formula & space group & method & avg. Bader vol. (Ca) [Å³] & avg. Bader vol. (Al) [Å³] \\
\hline
Ca-Al compound CaAl$_3$ & No. 166 & r²SCAN & 14.7 & 22.2 \\